Calculated properties

DFT-LDA run on rock-salt SnSe (Fm-3m), -0.75% uniaxial strain along [001] finished: energy difference ΔE with respect to the unstrained lattice = 0.735 meV/atom, σ_uniaxial (tensile > 0) = -1.213 GPa
Stillinger-Weber (force field) run on Zn5SSe3Te (Imm2), +0.8% biaxial strain in the (001) plane finished: energy difference ΔE with respect to the unstrained lattice = 1.053 meV/atom, avg. in-plane stress (+ = tension) = 0.908 GPa
DFT-LDA run on LiF (Fm-3m), -0.8% uniaxial strain along [001] finished: energy difference ΔE with respect to the unstrained lattice = 0.346 meV/atom, σ_uniaxial (tensile > 0) = -1.175 GPa
MACE-MPA-0 (machine-learned potential) run on VO2 (I4/mmm), biaxially strained by +1% in the (100) plane, cell otherwise fixed finished: energy difference ΔE with respect to the unstrained lattice = 2.384 meV/atom, avg. in-plane stress (+ = tension) = 1.553 GPa
DFT (PBE) run on Ba2CaHf3O9 (Amm2), +1.2% [100] uniaxial strain finished: energy difference ΔE with respect to the unstrained lattice = 1.648 meV/atom, σ_uniaxial (tensile > 0) = 3.166 GPa
MACE-MPA-0 (machine-learned potential) run on Ti3MoAl8 (Imm2), -1.5% equibiaxial strain in (001) finished: energy difference ΔE with respect to the unstrained lattice = 4.772 meV/atom, avg. in-plane stress (+ = tension) = -3.387 GPa
DFT (PBEsol) run on Ti3Mo3Co7 (R3m), +1.5% equibiaxial strain in (11-20) (remark: doubtful) finished: energy difference ΔE with respect to the unstrained lattice = 7.387 meV/atom
DFT (PBEsol) run on YSc2AlN4 (C2), -1.5% biaxial strain in the (100) plane finished: energy difference ΔE with respect to the unstrained lattice = 7.881 meV/atom, avg. in-plane stress (+ = tension) = -7.395 GPa